DFT results

Crystal & System & Method & Remark & Result \\
\hline
C on Si's site near the interface of SiO2 on 4H-SiC(11-20) & 2.0 Å into the amorphous SiO2 from interface 2, at a site bonded to 1 C + 3 O & hybrid DFT (HSE06) & one site in one model & total spin magnetic moment (q = 0) 0.00 μB; shortest bond distance from the C atom, to a neighbouring O, charge state 0 1.280 Å; partial charge of the carbon atom from intrinsic atomic orbitals, charge state 0 0.81 e \\
Mn on Pt's site in free-standing monolayer 1T-PtSe2 & - & hybrid DFT (HSE06) & may be a broken-symmetry spin state; such sites, shapes and spins missed their lab check & N_↑ − N_↓ (q = +1) 2 μB \\
an O vacancy with added N near the interface of HfO2 on GaN(0001) & 0.8 Å into the amorphous HfO2 from interface 1, the Ga face, (0001), of GaN against HfO2 & hybrid DFT (HSE06) & one site in one model & total spin magnetic moment (q = +3) 2 μB; shortest bond distance from the N atom, to a neighbouring O, charge state +3 1.223 Å; partial charge of the nitrogen atom from intrinsic atomic orbitals, charge state +3 -0.16 e; Hirshfeld spin population of the most spin-polarized atom, N, charge state +3 0.90 μB \\
Si on Al's site near the interface of Al2O3 on Si(001) & 1.6 Å into amorphous Al2O3 from interface 2, the lower (001) face of Si against Al2O3, site bonded to 4 O & hybrid DFT (HSE06) & one site in one model & total spin magnetic moment (q = -1) 0.00 μB; shortest bond distance from the Si atom, to a neighbouring O, charge state -1 1.590 Å; partial charge of the silicon atom from intrinsic atomic orbitals, charge state -1 1.42 e \\
O interstitial near the amorphous HfO2/amorphous SiO2 interface & 3.4 Å deep in the amorphous HfO2 measured from interface #2, number of bonds: 2 to O for charge +2 e, 4 to Hf for charge -2 e & hybrid DFT (HSE06) & one site in one model; its depth differs with its charge & total spin magnetic moment (q = +1) 1 μB; d_min of the O atom (bond to O, q = +1) 1.316 Å; partial charge of the oxygen atom from intrinsic atomic orbitals, charge state +1 -0.08 e; Hirshfeld spin population of the most spin-polarized atom, O, charge state +1 0.62 μB \\
substitutional N on an O site near the amorphous SiO2/amorphous InGaZnO4 interface & a-InGaZnO4 side, 0.8 Å from interface 1, local coordination 1 Ga + 1 In + 1 Si & hybrid DFT (HSE06) & one site in one model & total spin magnetic moment (q = +5) 0.00 μB; shortest bond distance from the N atom, to a neighbouring O, charge state +5 1.216 Å; partial charge of the nitrogen atom from intrinsic atomic orbitals, charge state +5 0.36 e \\
Se_N at an interfacial N dangling bond with three Al back-bonds in Al2O3/Al0.25Ga0.75N(0001) & depth 1.3 Å in the Al0.25Ga0.75N, N-polar (000-1) face against Al2O3, interface 2 & hybrid DFT (HSE06) & one site in one model & total spin magnetic moment (q = 0) 0.00 μB; shortest bond distance from the Se atom, to a neighbouring Al, charge state 0 2.331 Å; partial charge of the selenium atom from intrinsic atomic orbitals, charge state 0 -0.19 e \\
near-interface V_As plus F for Al2O3 on As-terminated In0.5Ga0.5As(001) & 1.1 Å below the upper Al2O3/As-terminated In0.5Ga0.5As(001) interface (interface 1), in the In0.5Ga0.5As & hybrid DFT (HSE06) & one site in one model & total spin magnetic moment (q = +1) 1 μB; shortest bond distance from the F atom, to a neighbouring Al, charge state +1 1.673 Å; partial charge of the fluorine atom from intrinsic atomic orbitals, charge state +1 -0.58 e; Hirshfeld spin population of the most spin-polarized atom, Ga, charge state +1 0.41 μB \\
O vacancy with added Cl near the SiO2–Si3N4 interface & 0.2 Å into the a-Si3N4 from interface 1 & hybrid DFT (HSE06) & one site in one model; the defect moves or rebonds away from this site & total spin magnetic moment (q = -1) 0.00 μB; shortest bond distance from the Cl atom, to a neighbouring Si, charge state -1 2.032 Å; partial charge of the chlorine atom from intrinsic atomic orbitals, charge state -1 -0.28 e \\
O interstitial near the amorphous Al2O3/amorphous In3GaZn2O8 interface & 2.5 Å into the amorphous In3GaZn2O8 from interface 2, bonded to 1 Ga + 2 In + 1 Zn at charge +1, bonded to 3 In + 1 Zn at charge -2 & hybrid DFT (HSE06) & one site in one model & total spin magnetic moment (q = -1) 1 μB; shortest bond distance from the O atom, to a neighbouring Zn, charge state -1 2.104 Å; partial charge of the oxygen atom from intrinsic atomic orbitals, charge state -1 -0.74 e; Hirshfeld spin population of the most spin-polarized atom, O, charge state -1 0.50 μB \\
SiO2 on Si0.75Ge0.25(001) strained to Si & Si dangling bond (backed by two Si and one Ge, a model of the Pb1 centre) with added S near the interface, 1.0 Å into the Si0.75Ge0.25 from interface 1 & hybrid DFT (HSE06) & one site in one model; the passivant also bonds to other atoms; its rebonding leaves an atom further out short of a bond; its depth differs with its charge & total spin magnetic moment (q = 0) 1 μB; shortest bond distance from the S atom, to a neighbouring Si, charge state 0 2.097 Å; partial charge of the sulfur atom from intrinsic atomic orbitals, charge state 0 -0.39 e; Hirshfeld spin population of the most spin-polarized atom, Ge, charge state 0 0.51 μB \\
silicon vacancy near the interface of HfO2/SiO2 on the (110) surface of Si & SiO2/Si(110) interface 1 at the upper face of the Si, 6.5 Å deep in Si, site with Si coordination number 4 & hybrid DFT (HSE06) & one site in one model & total spin magnetic moment (q = -1) 1 μB; closest Si–Si distance across the vacancy at charge -1 2.60 Å; Hirshfeld spin population of the most spin-polarized atom, Si, charge state -1 0.34 μB \\
N_O substitutional defect near the SiO2/GaN interface, polar-face model & amorphous SiO2 on GaN(000-1) (N face), interface no. 2, 6.0 Å from the interface into the SiO2, site with 2 Si nearest neighbours & hybrid DFT (HSE06) & one site in one model & total spin magnetic moment (q = +2) 1 μB; shortest bond distance from the N atom, to a neighbouring O, charge state +2 1.305 Å; partial charge of the nitrogen atom from intrinsic atomic orbitals, charge state +2 -0.51 e; Hirshfeld spin population of the most spin-polarized atom, O, charge state +2 0.60 μB \\
vacant Ga site near the interface of pseudomorphic Al0.5Ga0.5N on GaN(0001) & in GaN, 3.6 Å from interface 1 (GaN (0001), Ga face, against Al0.5Ga0.5N), 4 N neighbours & hybrid DFT (HSE06) & one site in one model & total spin magnetic moment (q = -2) 1 μB; closest N–N distance across the vacancy at charge -2 3.46 Å; Hirshfeld spin population of the most spin-polarized atom, N, charge state -2 0.74 μB \\
O interstitial near the amorphous HfO2/amorphous InGaZnO4 interface & interface 1, 0.7 Å into a-InGaZnO4, charge +1: bonded to 1 In + 1 O, charge -2: bonded to 1 Ga + 1 In + 1 Zn & hybrid DFT (HSE06) & one site in one model; the defect moves or rebonds away from this site; its depth differs with its charge & total spin magnetic moment (q = -1) 1 μB; shortest bond distance from the O atom, to a neighbouring Ga, charge state -1 1.924 Å; partial charge of the oxygen atom from intrinsic atomic orbitals, charge state -1 -0.55 e; Hirshfeld spin population of the most spin-polarized atom, O, charge state -1 0.65 μB \\
an extra Mg atom in amorphous SiOₓ with x = 1.75 & charge +2, mean over cells' lowest sites & DFT (r2SCAN) & the glass is a bond-switching model & total magnetisation 0.0 μB \\
Si dangling bond (backed by three Si) with added SH near the interface of nitrided SiO2 on Si(001) & 1.4 angstroms inside the silicon from interface 1 & hybrid DFT (HSE06) & one site in one model; its depth differs with its charge & total spin magnetic moment (q = 0) 0.00 μB \\
F-decorated O vacancy near the interface of amorphous ZrO2 on amorphous Al2O3 & 0.6 Å into the a-ZrO2 from interface 1 & hybrid DFT (HSE06) & one site in one model & total spin magnetic moment (q = +1) 0.00 μB; shortest bond distance from the F atom, to a neighbouring Zr, charge state +1 2.200 Å; partial charge of the fluorine atom from intrinsic atomic orbitals, charge state +1 -0.51 e \\
Ga vacancy near the Al2SiO5/GaN(0001) interface & in GaN, 3.5 Å from interface 1 (GaN (0001), Ga face, against Al2SiO5), 4 N neighbours & hybrid DFT (HSE06) & one site in one model & total spin magnetic moment (q = 0) 3 μB; closest N–N distance across the vacancy at charge 0 3.41 Å; Hirshfeld spin population of the most spin-polarized atom, N, charge state 0 0.77 μB \\
Si4O5N2/Si(001) & Si dangling bond (backed by three Si, a model of the Pb1 centre) with Al in place of the Si near the interface, 1.1 angstroms inside the silicon from interface 2 & hybrid DFT (HSE06) & one site in one model & total spin magnetic moment (q = 0) 0.00 μB; shortest bond distance from the Al atom, to a neighbouring Si, charge state 0 2.361 Å; partial charge of the aluminum atom from intrinsic atomic orbitals, charge state 0 0.20 e \\
Si vacancy near the Si2N2O/Si(001) interface & site with 4 bonded Si neighbours, 3.5 Å into Si from interface 2 & hybrid DFT (HSE06) & one site in one model; its rebonding leaves an atom further out short of a bond & total spin magnetic moment (q = +1) 1 μB; closest Si–Si distance across the vacancy at charge +1 2.42 Å; Hirshfeld spin population of the most spin-polarized atom, Si, charge state +1 0.50 μB \\
Pb on Sn's site in free-standing monolayer 1T-SnSe2 & - & hybrid DFT (HSE06) & such sites, shapes and spins missed their lab check & N_↑ − N_↓ (q = -2) 0.0 μB; nearest-neighbour Pb–Se distance in charge state -2 2.97 Å; Bader charge on Pb (q = -2) 0.96 e \\
O monovacancy near the interface of ZnO(11-20) capped with amorphous Al2O3 & 5.6-Å depth into ZnO relative to interface 2, bonded to 4 Zn atoms & hybrid DFT (HSE06) & one site in one model & total spin magnetic moment (q = +1) 1 μB; closest Zn–Zn distance across the vacancy at charge +1 3.35 Å; Hirshfeld spin population of the most spin-polarized atom, Zn, charge state +1 0.17 μB \\
In on Hf's site near the interface of amorphous HfO2 on amorphous In3GaZn2O8 & 2.1 Å into the amorphous HfO2 from interface 2, at a site bonded to 7 O & hybrid DFT (HSE06) & one site in one model & total spin magnetic moment (q = 0) 1 μB; shortest bond distance from the In atom, to a neighbouring O, charge state 0 2.117 Å; partial charge of the indium atom from intrinsic atomic orbitals, charge state 0 1.18 e; Hirshfeld spin population of the most spin-polarized atom, O, charge state 0 0.49 μB \\
single Co interstitial in amorphous SiOₓ, x = 1.75 & for q = -1, averaged over cells with only the lowest-energy site of each counted & DFT (r2SCAN) & the glass is a bond-switching model & total magnetisation 1 μB \\
V_N + 2F defect close to the interface of SiO2 on the polar faces of Al0.25Ga0.75N & depth 1.3 Å in Al0.25Ga0.75N from interface 1 between metal-polar (0001) Al0.25Ga0.75N and SiO2 & hybrid DFT (HSE06) & one site in one model; the defect moves or rebonds away from this site & total spin magnetic moment (q = +1) 0.00 μB \\
one F atom on free-standing monolayer 1H-MoS2 with two S vacancies, one in each face and as close as they can be & translocation transition state & RPBE-D3(0) on r²SCAN+rVV10 geometries & bonds of the sheet break open & total magnetization 1 μB; magnitude of the largest atomic moment opposing the main one, in its PAW sphere 0.85 μB; largest magnitude among the atomic moments, PAW sphere 0.92 μB \\
arsenic vacancy (V_As) close to the interface of indium-terminated InAs(001) with HfO2 & d = 5.0 Å from interface 1 on the InAs side, upper InAs (001) face with cation termination contacting HfO2, 4×In coordination & hybrid DFT (HSE06) & one site in one model & total spin magnetic moment (q = +2) 1 μB; closest In–In distance across the vacancy at charge +2 4.29 Å; Hirshfeld spin population of the most spin-polarized atom, In, charge state +2 0.40 μB \\
O atom in an interstitial position near the boundary between orthorhombic Hf0.5Zr0.5O2(100) and amorphous SiO2 & 0.1 Å into the orthorhombic Hf0.5Zr0.5O2 from interface 1, bonded to 2 Hf + 1 Zr at charge +1, bonded to 1 Hf + 1 Si + 1 Zr at charge -2 & hybrid DFT (HSE06) & one site in one model; the defect moves or rebonds away from this site & total spin magnetic moment (q = +1) 1 μB; shortest bond distance from the O atom, to a neighbouring Hf, charge state +1 2.025 Å; partial charge of the oxygen atom from intrinsic atomic orbitals, charge state +1 -0.81 e; Hirshfeld spin population of the most spin-polarized atom, O, charge state +1 0.62 μB \\
Ga vacancy near the HfO2/GaAs(110) interface & distance 7.1 Å into GaAs from interface 2, (110) lower face of GaAs meeting HfO2, site coordinated by 4 As & hybrid DFT (HSE06) & one site in one model & total spin magnetic moment (q = -2) 1 μB; closest As–As distance across the vacancy at charge -2 3.45 Å; Hirshfeld spin population of the most spin-polarized atom, As, charge state -2 0.45 μB \\
missing arsenic atom near the interface of Al0.25Ga0.75As coherently grown on GaAs(001) & 2.1 Å deep in Al0.25Ga0.75As from interface 1, site coordinated by 1 Al and 3 Ga & hybrid DFT (HSE06) & one site in one model & total spin magnetic moment (q = +3) 0.00 μB; closest Ga–Ga distance across the vacancy at charge +3 4.87 Å \\
O interstitial near the amorphous Al2O3/amorphous InGaZnO4 interface & 1.5 Å into amorphous InGaZnO4 from interface 2, bonded to 1 Al + 1 O at charge 0 and to 1 Al + 2 In at charge -2 & hybrid DFT (HSE06) & one site in one model & total spin magnetic moment (q = -2) 0.00 μB; shortest bond distance from the O atom, to a neighbouring Al, charge state -2 1.846 Å; partial charge of the oxygen atom from intrinsic atomic orbitals, charge state -2 -0.88 e \\